Calculated properties

When W-B metallic glass (24 at.% B, balance W) is calculated with r2SCAN meta-GGA (remark: a learned potential made the glass), the Kubo-Greenwood resistivity at 300 K is 160 μΩ cm. When W-Al-Ta metallic glass (18 at.% Al and 7 at.% Ta, balance W) is calculated with r2SCAN meta-GGA (remark: a learned potential made the glass; some cells are partly ordered), the Kubo-Greenwood resistivity at 300 K is 168 μΩ cm. We ran r2SCAN meta-GGA on W-B-Zr metallic glass (36 at.% B and 13 at.% Zr, balance W) (remark: a learned potential made the glass) and found that its Kubo-Greenwood resistivity at 300 K is 198 μΩ cm. When a-Ti-N-Zr (36 at.% N and 22 at.% Zr, balance Ti) is calculated with r2SCAN meta-GGA (remark: a learned potential made the glass), the Kubo-Greenwood resistivity at 300 K is 252 μΩ cm.